Computed values

1. SiS2 (P2_1/c, No. 14), sulfur antisite on the silicon site: r2SCAN+rVV10 with HSE06 band edges ZPL (h⁺ capture at q = -1) 2.56 eV, relaxation energy for hole capture in charge state -1 0.81 eV, mean phonon energy of the q → q + 1 hole-capture transition with q = -1 26 meV, Huang–Rhys factor S (lower bound, hole capture, q = -1) 31.0, classical NMP hole-capture barrier (initial charge state -1) 0.93 eV, emission peak energy for radiative hole capture in charge state -1 1.74 eV
2. MnAgO4 (P2_1/c, No. 14), native manganese interstitial: r2SCAN with HSE06 band edges ZPL energy for electron capture by the +2 charge state 0.88 eV, reorganisation energy λ for electron capture by a centre of charge +2 0.09 eV, emission peak energy for radiative electron capture in charge state +2 0.79 eV, photoluminescence linewidth at 300 K for recombination of a conduction-band electron with the defect in charge state +2 0.16 eV
3. BaSb2O6 (P-31m, No. 162), nitrogen dopant on an oxygen site: r2SCAN with HSE06 band edges ZPL (h⁺ capture at q = -1) 3.00 eV, relaxation energy for hole capture in charge state -1 1.15 eV, mean phonon energy of the q → q + 1 hole-capture transition with q = -1 55 meV, Huang–Rhys factor S (lower bound, hole capture, q = -1) 20.9, classical NMP hole-capture barrier (initial charge state -1) 0.75 eV, emission peak energy for radiative hole capture in charge state -1 1.85 eV
4. Th2S5 (Pbcn, No. 60), nitrogen dopant on a sulfur site, 8d: 0.1, 0.4, 0.15: r2SCAN with HSE06 band edges (remark: further charges may be stable) ZPL energy for electron capture by the 0 charge state 2.06 eV, reorganisation energy λ for electron capture by a centre of charge 0 0.67 eV, average phonon energy ⟨ħω⟩ for electron trapping at a defect of charge 0 42 meV, classical barrier for nonradiative electron capture in the 0 charge state 0.71 eV, emission peak energy for radiative electron capture in charge state 0 1.39 eV, photoluminescence linewidth at 300 K for recombination of a conduction-band electron with the defect in charge state 0 0.48 eV